First-principles data

NiCoSe2 in #115 was studied in r2SCAN+rVV10, where its average Bader charge of Ni equals 0.29 e, its average Bader charge of Co equals 0.57 e and its average Bader charge of Se equals -0.43 e.
The 119Sn Mössbauer spectrum of YRh2Sn in #225 was studied in r²SCAN, where its Sn Mössbauer isomer shift with respect to CaSnO3 or SnO2 equals 1.46 mm/s and its Mössbauer quadrupole splitting of tin equals 0.00 mm/s.
Within r2SCAN+U, CuFeAlO4 in P21 is found to have a m*h,b of 16 m_e and a c-axis hole effective mass of 34 m_e.
Within r²SCAN, RbNpF5 in #15 is found to have a density-of-states mass of conduction electrons of 38 m_e, a CB effective density of states at 300 K of 6e+21 cm⁻³, an energy offset of the next same-spin conduction band of 0.06 eV, a hole density-of-states effective mass of 36 m_e, an effective density of states for holes at T = 300 K of 5.5e+21 cm⁻³ and a spacing between the uppermost valence band and the next one of like spin of 0.19 eV.
Within r2SCAN+U shifted to the HSE06 gap, Mg2FeTaO6 in #11 is found to have a refractive index for 589 nm light polarised parallel to the b-axis of 2.15, a refractive index at 589 nm in a direction 30° from the a axis of 2.15 and a 589 nm refractive index for polarization 30° off the c-axis of 2.18.
Within r²SCAN, Sc2InAl2 in #65 is found to have an unscreened plasma frequency of 3.61 eV, an rms Fermi velocity ⟨v_F²⟩^(1/2) of 4.10 ×10⁵ m/s, a ρ0λ product of 18.6 ×10⁻¹⁶ Ω m², a minimum plasma energy ħω_p of 3.12 eV, a maximum plasma energy ħω_p of 4.25 eV and a resistivity × MFP along the best axis of 17.8 ×10⁻¹⁶ Ω m².
Within r2SCAN+rVV10 shifted to the HSE06 gap, In2AlSb3 in I-4m2 is found to have a n⊥c (λ = 589 nm) of 4.74 and a refractive index nc at 589 nm of 4.70.
Zr5Ga in P4/mmm was studied in r²SCAN, where its principal component of the electric field gradient at the gallium site equals -6.10 ×10²¹ V/m², its EFG asymmetry parameter η at the Ga site equals 0.00, its absolute value of eQV_zz/h at the gallium nucleus equals 25.2 MHz and its highest ν_NQR(Ga) equals 12.6 MHz.
BaGa4Sb2O12 in I4/m was studied in r²SCAN, where its number of 5s electrons per antimony atom in filled states equals 0.7, its barycentre of the filled part of the Sb 5s band referenced to the valence band edge Ev equals -7.69 eV, its number of 5p electrons per antimony atom in filled states equals 1.1, its barycentre of the filled part of the Sb 5p band referenced to the valence band edge Ev equals -4.22 eV, its number of 2p electrons per oxygen atom in filled states equals 5.0 and its barycentre of the filled part of the O 2p band referenced to the valence band edge Ev equals -2.21 eV.
Within r2SCAN+SOC, C9H4N2O4Pb in P21/c is found to have an energy separation of the spin-split valence bands of 0.00 meV, a coefficient α of the SOC-induced valence-band spin splitting of 0.00 eV Å, a conduction-band spin splitting of 0.00 meV and a conduction-band spin-splitting coefficient α of 0.00 eV Å.
Within r²SCAN, SrZn3In in #107 is found to have a 4d-projected local density of states at the Fermi level per eV per strontium atom of 0.69, a 3d-projected local density of states at the Fermi level per eV per zinc atom of 0.009, a 5s-projected local density of states at the Fermi level per eV per indium atom of 0.042 and a 5p-projected local density of states at the Fermi level per eV per indium atom of 0.66.
Y3ScP4 in #13 was studied in r²SCAN, where its (ρλ)_max (worst transport axis) equals 98.3 ×10⁻¹⁶ Ω m².
Ni3PtZn4 in #47 was studied in r²SCAN, where its density of states at the Fermi level with spin-orbit coupling equals 0.27 per eV per atom and its cohesive energy with SOC equals 3.42 eV atom⁻¹.
Cs2TlCd2F7 in #139 was studied in r2SCAN shifted to the HSE06 gap, where its refractive index extrapolated to infinite wavelength equals 1.62, its high-frequency dielectric constant equals 2.63, its n at 589 nm equals 1.64, its static electronic birefringence equals 0.002, its birefringence at a wavelength of 589 nm equals 0.002 and its νd equals 49.
BaFeNpO5 in #15 was studied in r2SCAN+U, where its average Bader charge of Ba equals 1.62 e, its average Bader charge of Fe equals 1.45 e, its average Bader charge of Np equals 2.83 e and its average Bader charge of O equals -1.18 e.
Within r2SCAN+rVV10 shifted to the HSE06 gap, Ta3SeBr6Cl in #156 is found to have a theoretical onset–gap separation (E_onset − E_gap) of 0.00 eV, a direct absorption edge (α = 10 μm⁻¹) of 1.86 eV, an α_dir(589 nm) of 4.9 per μm and a theoretical maximum power conversion efficiency of a 0.5 μm thick solar cell from direct absorption of 29.7 %.
Within r²SCAN, defect chalcopyrite ZnGa2S4 in I-4 is found to have a number of 3d electrons per zinc atom in filled states of 10, a barycentre of the filled part of the Zn 3d band referenced to the valence band edge Ev of -5.98 eV, a number of 4s electrons per gallium atom in filled states of 1.0, a barycentre of the filled part of the Ga 4s band referenced to the valence band edge Ev of -7.42 eV, a number of 4p electrons per gallium atom in filled states of 1.7 and a number of 3p electrons per sulfur atom in filled states of 4.7.
NaIn(BF4)2 in #147 was studied in r2SCAN shifted to the HSE06 gap, where its direct absorption edge (α = 1 μm⁻¹) equals 6.11 eV, its theoretical onset–gap separation (E_onset − E_gap) equals 0.15 eV, its direct absorption edge (α = 10 μm⁻¹) equals 6.11 eV, its α_dir(589 nm) equals 0.00 per μm and its theoretical maximum power conversion efficiency of a 0.5 μm thick solar cell from direct absorption equals 0.0 %.
CeY3(BO3)4 in #155 was studied in r2SCAN+U, where its net spin moment equals 0.05 μ_B/atom.
La2CuAgAs2O2 in #115 was studied in r²SCAN, where its imaginary part of the interband dielectric function at 3 eV equals 8.3 and its imaginary part of the interband dielectric function at 5 eV equals 4.7.
Hf2Pd9Ga in #123 was studied in r²SCAN, where its CIE 1976 lightness equals 82, its color coordinate a* equals -1, its CIE 1976 b* coordinate equals -1 and its CIE 1976 a,b chroma equals 1.
CaNi2F6 in P-31m was studied in GW (G0W0 from r2SCAN), where its theoretical VBM–CBM gap equals 7.41 eV.
Ba3Pd4Ag2 in #12 was studied in r²SCAN, where its average Bader charge of Ba equals 1.30 e, its average Bader charge of Pd equals -0.75 e and its average Bader charge of Ag equals -0.44 e.
Within r²SCAN, WMoMn4 in #216 is found to have an imaginary part of the interband dielectric function at 3 eV of 24 and an imaginary part of the interband dielectric function at 5 eV of 13.
CaCu5 in #155 was studied in r²SCAN, where its bulk modulus equals 90 GPa.
NiBi2 in #12 was studied in r²SCAN, where its reflectivity at 450 nm equals 57 %, its reflectivity at 550 nm equals 58 %, its reflectivity at 633 nm equals 59 % and its reflectivity at 650 nm equals 60 %.
Within r²SCAN, Al2(AsO4)(OH)3 in C2/m is found to have an average QTAIM atomic volume of Al of 3.3 Å³, an average QTAIM atomic volume of H of 1.8 Å³, an average QTAIM atomic volume of As of 7.8 Å³ and an average QTAIM atomic volume of O of 16.1 Å³.
Rb2PbCl4 in #55 was studied in HSE06, where its theoretical VBM–CBM gap equals 4.19 eV.
Within r²SCAN, BaPdUO6 in #163 is found to have a ΔEf of -2.38 eV atom⁻¹.
TiWMn2 in #123 was studied in r²SCAN, where its ΔEf equals -0.05 eV atom⁻¹.
Ba2CaFeO6 in #225 was studied in r2SCAN+U, where its number of 5p electrons per barium atom in filled states equals 5.9, its band center ε_5p − EF of occupied Ba states equals -10.57 eV, its number of 3d electrons per iron atom in filled states equals 5.6, its band center ε_3d − EF of occupied Fe states equals -5.22 eV, its number of 2p electrons per oxygen atom in filled states equals 5.1 and its band center ε_2p − EF of occupied O states equals -1.90 eV.
Within r²SCAN, La4Pd3Sn in #25 is found to have a reflectivity at 450 nm of 44 %, a reflectivity at 550 nm of 49 %, a reflectivity at 633 nm of 50 % and a reflectivity at 650 nm of 52 %.